Calculated properties

molecular O2 interstitial defect in amorphous InZnO (In/Zn = 1/5), charge 0, as a triplet O2 molecule, with O bonded to In at 2.62 Å, and O bonded to Zn at 2.44 Å | DFT-r2SCAN (remark: a learned potential made the glass) | d(O–O): 1.219 Å | largest harmonic vibrational wavenumber with only the defect atoms free to move: 1438 cm⁻¹ | average Bader charge of those O atoms: -0.10 e
molecular O2 interstitial defect in amorphous InZnO (In/Zn = 1/2), charge -2, as a peroxide ion, with O bonded to Zn at 2.03 Å, In at 2.12 Å, and O bonded to Zn at 2.06 Å, Zn at 2.09 Å, In at 2.24 Å | DFT-r2SCAN (remark: a learned potential made the glass; in a larger cell the conduction band may take its electrons) | d(O–O): 1.448 Å | largest harmonic vibrational wavenumber with only the defect atoms free to move: 944 cm⁻¹ | average Bader charge of those O atoms: -0.69 e
molecular O2 interstitial defect in amorphous GaZnO (Ga/Zn = 1/5), charge -1, as a superoxide ion, with O bonded to Zn at 2.00 Å, Ga at 2.18 Å, and O bonded to Zn at 2.17 Å, Zn at 2.49 Å | DFT-r2SCAN (remark: a learned potential made the glass) | d(O–O): 1.331 Å | largest harmonic vibrational wavenumber with only the defect atoms free to move: 1120 cm⁻¹ | average Bader charge of those O atoms: -0.43 e
interstitial O in amorphous Ga2O3, charge 0, as a peroxide ion, with O bonded to Ga at 1.93 Å, Ga at 2.05 Å, and O bonded to Ga at 1.85 Å, Ga at 2.02 Å | DFT-r2SCAN (remark: a learned potential made the glass) | d(O–O): 1.457 Å | largest harmonic vibrational wavenumber with only the defect atoms free to move: 924 cm⁻¹ | average Bader charge of those O atoms: -0.72 e
interstitial O2 in amorphous InGaZnO_x (In:Ga:Zn = 2:1:3), charge 0, as a triplet O2 molecule, with O bonded to no metal, and O bonded to Zn at 2.19 Å | DFT-r2SCAN (remark: a learned potential made the glass) | d(O–O): 1.225 Å | largest harmonic vibrational wavenumber with only the defect atoms free to move: 1419 cm⁻¹ | average Bader charge of those O atoms: -0.12 e
molecular O2 interstitial defect in low-density a-InGaZnO4 (4.75 g/cc), charge -1, as a superoxide ion, with O bonded to Zn at 2.11 Å, and O bonded to In at 2.20 Å | DFT-r2SCAN (remark: a learned potential made the glass) | d(O–O): 1.325 Å | largest harmonic vibrational wavenumber with only the defect atoms free to move: 1168 cm⁻¹ | average Bader charge of those O atoms: -0.38 e
interstitial O in a non-crystalline In-Ga-Zn mixed oxide (In:Ga:Zn = 1:1:2 by moles of metal), charge 0, as a peroxide ion, with O bonded to Ga at 1.94 Å, Zn at 1.98 Å, Zn at 2.24 Å, and O bonded to Zn at 2.09 Å, Zn at 2.22 Å | DFT-r2SCAN (remark: a learned potential made the glass) | d(O–O): 1.512 Å | largest harmonic vibrational wavenumber with only the defect atoms free to move: 824 cm⁻¹ | average Bader charge of those O atoms: -0.73 e
interstitial O in a non-crystalline In-Ga-Zn mixed oxide (In:Ga:Zn = 4:2:3 by moles of metal), charge 0, as a peroxide ion, with O bonded to Ga at 1.96 Å, Zn at 2.07 Å, and O bonded to Zn at 2.19 Å, In at 2.29 Å, In at 2.37 Å | DFT-r2SCAN (remark: a learned potential made the glass) | d(O–O): 1.467 Å | largest harmonic vibrational wavenumber with only the defect atoms free to move: 912 cm⁻¹ | average Bader charge of those O atoms: -0.71 e